crystal & case & theory & remark & charge state stable throughout the band gap of GaAs [e] \\
\hline
an O vacancy near the interface of HfO2 on Ga-terminated GaAs(001) & 3.5 Å into the amorphous HfO2 from interface 2, the lower cation-terminated (001) face of GaAs against HfO2, at a site bonded to 2 Hf & HISS & one site in one model; shallow levels aren't counted; includes a wider rearrangement of the stack; the defect moves or rebonds away from this site; a lower structure may be missing & 2 \\